Calculated properties

Crystal; Symmetry; System; Theory; Remark; Result
MgAl3B8; Pmmm; +3.6% (001) biaxial strain; r2SCAN meta-GGA; -; "electronic DOS in a window of about ±0.4 eV centered on the Fermi energy 0.113 states/eV per atom; strain-induced change in total energy 32.01 meV per atom; average in-plane stress (σxx + σyy)/2 (tensile > 0) 14.94 GPa"
Ag2AuSn; P3m1; P = 8 GPa; LDA (VWN); -; electronic DOS in a window of about ±0.4 eV centered on the Fermi energy 0.304 states/eV per atom
Zr2Pt3Se10; P-3m1; -; GFN1-xTB (tight binding); doubtful: it relaxed to a cell whose proportions differ from the given one's by over 8%; electronic DOS in a window of about ±0.4 eV centered on the Fermi energy 0.534 states/eV per atom
BaMoP2O8; C2/m; +2% uniaxial strain along [001]; DFT-LDA; doubtful; "electronic DOS in a window of about ±0.4 eV centered on the Fermi energy 0.260 states/eV per atom; near-EF spin polarization 89.83 %"
Al2B4N5P; Cm; P = 0.5 GPa; r²SCAN+rVV10; -; electronic DOS in a window of about ±0.4 eV centered on the Fermi energy 0.082 states/eV per atom
NbW3Si8; Cmmm; -; WC; doubtful: the k-mesh, or the interpolation on it, may be too coarse; electronic DOS in a window of about ±0.4 eV centered on the Fermi energy 0.236 states/eV per atom
C14 NbMn2; -; ferromagnetic order; GGA-PBEsol; -; "electronic DOS in a window of about ±0.4 eV centered on the Fermi energy 1.486 states/eV per atom; near-EF spin polarization 0.15 %; largest atomic spin magnetic moment 0.434 μ_B"
ZrSi5C2Ge4; Pm; -; LAK; doubtful; electronic DOS in a window of about ±0.4 eV centered on the Fermi energy 0.107 states/eV per atom
ordered HgSnSTe0.5Se0.5; Pmm2; -; LAK; -; electronic DOS in a window of about ±0.4 eV centered on the Fermi energy 0.302 states/eV per atom
Ag7CuNi4Sn4; Pm; +2% (010) biaxial strain; r2SCAN meta-GGA; -; electronic DOS in a window of about ±0.4 eV centered on the Fermi energy 0.426 states/eV per atom
LaSb2 (lanthanum diantimonide); Cmce; -; LAK; doubtful; electronic DOS in a window of about ±0.4 eV centered on the Fermi energy 0.340 states/eV per atom
CoPdSi4; R-3m; -3% uniaxial strain along [0001], other dimensions held; r2SCAN meta-GGA; doubtful: the average over energy may be far from the value at the Fermi level itself, and can even change the other way; electronic DOS in a window of about ±0.4 eV centered on the Fermi energy 0.194 states/eV per atom
WTiS4; Imma; P = 10 GPa; r²SCAN+SOC; doubtful: the average over energy may be far from the value at the Fermi level itself, and can even change the other way; electronic DOS in a window of about ±0.4 eV centered on the Fermi energy 0.430 states/eV per atom
TaW3S2Se6; Pm; uniaxial strain ε = -0.75% along [001]; DFT-LDA; -; "electronic DOS in a window of about ±0.4 eV centered on the Fermi energy 0.257 states/eV per atom; strain-induced change in total energy 0.292 meV per atom; stress along the uniaxial loading direction (positive for tension) -0.660 GPa"
Nb3MoCo12; P4/mmm; -; r2SCAN meta-GGA; -; electronic DOS in a window of about ±0.4 eV centered on the Fermi energy 0.834 states/eV per atom
AlB2As3; P3m1; +1.6% (0001) biaxial strain; DFT-LDA; -; "electronic DOS in a window of about ±0.4 eV centered on the Fermi energy 0.236 states/eV per atom; strain-induced change in total energy 7.785 meV per atom; average in-plane stress (σxx + σyy)/2 (tensile > 0) 4.511 GPa"
Ti5Ge3; P6_3/mcm; -; GGA-PBEsol; -; electronic DOS in a window of about ±0.4 eV centered on the Fermi energy 0.728 states/eV per atom
HfMo2ReS8; P3m1; -; DFT-LDA; -; "electronic DOS in a window of about ±0.4 eV centered on the Fermi energy 0.284 states/eV per atom; largest atomic spin magnetic moment 0.002 μ_B"
WZrSi2O8; Pm; on the lattice of WGeSi2O8; GGA-PBE; -; electronic DOS in a window of about ±0.4 eV centered on the Fermi energy 0.198 states/eV per atom
ordered CuTe0.5Se0.5; P3m1; -; revPBE; -; electronic DOS in a window of about ±0.4 eV centered on the Fermi energy 0.345 states/eV per atom
TiTa2Al9; Fmmm; +1.5% biaxial strain in the (001) plane, other dimensions held; GGA-PBE; -; electronic DOS in a window of about ±0.4 eV centered on the Fermi energy 0.270 states/eV per atom
Nb4AlC3; P63/mmc; +1.5% uniaxial strain along [1-100]; GGA-PBEsol; -; "electronic DOS in a window of about ±0.4 eV centered on the Fermi energy 0.290 states/eV per atom; strain-induced change in total energy 3.199 meV per atom; stress along the uniaxial loading direction (positive for tension) 5.502 GPa"
LuBa2Cu3O6; P4/mmm; +1% (110) biaxial strain; GGA-PBEsol; -; "electronic DOS in a window of about ±0.4 eV centered on the Fermi energy 0.396 states/eV per atom; strain-induced change in total energy 1.687 meV per atom; average in-plane stress (σxx + σyy)/2 (tensile > 0) 1.773 GPa"
Ti2Pd3; Cmcm; -; r2SCAN meta-GGA; doubtful: the average over energy may be far from the value at the Fermi level itself, and can even change the other way; electronic DOS in a window of about ±0.4 eV centered on the Fermi energy 0.770 states/eV per atom